Task: estimate the transition-state theory on HSE06-D3(BJ)//r2SCAN+rVV10 with a ωB97M-V cluster correction result for the reaction H(g) + Cl* → HCl(g) (abstraction by a radical) at a surface Si atom on chlorine-terminated Si(001)-2×1 surface, in-plane strain +1.5% (positive = tensile) (2.44 nm² cell) (remark: r2SCAN+rVV10 missed its lab check on barriers).
Answer: log10 of the rate of crossing the barrier in s⁻¹ (from the gas at 1 Torr, per free site, 400 °C) 2.0, log10 of the rate of crossing the barrier in s⁻¹ (from the gas at 1 Torr, per free site, 600 °C) 3.0, log10 of the rate of crossing the barrier in s⁻¹ (from the gas at 1 Torr, per free site, 800 °C) 3.6 and log10 of the rate of crossing the barrier in s⁻¹ (from the gas at 1 Torr, per free site, 1000 °C) 4.0

Q: What does transition-state theory on r2SCAN+rVV10 give for the etch step (*O)2SiF2 + CF2(g) → (*O)SiF2-CF2-*O (CF2 inserting into the Si-O back bond; once the site has reacted with 1 HF) on α-cristobalite SiO2(101) with 4.9 ≡Si-OH per nm² (one OH per surface Si bearing it) (1.63 nm² cell) (remark: this method missed its lab check on barriers)?
A: The log10 of the rate of crossing the barrier in s⁻¹ (from the gas at 1 Torr, per free site, 25 °C) is -3.2, the log10 of the rate of crossing the barrier in s⁻¹ (from the gas at 1 Torr, per free site, 250 °C) is -1.5, the log10 of the rate of crossing the barrier in s⁻¹ (from the gas at 1 Torr, per free site, 600 °C) is -0.5, the log10 of the rate constant of crossing the barrier in s⁻¹ (from the adsorbed state, 25 °C) is 1.3, the log10 of the rate constant of crossing the barrier in s⁻¹ (from the adsorbed state, 250 °C) is 5.4 and the log10 of the rate constant of crossing the barrier in s⁻¹ (from the adsorbed state, 600 °C) is 7.6.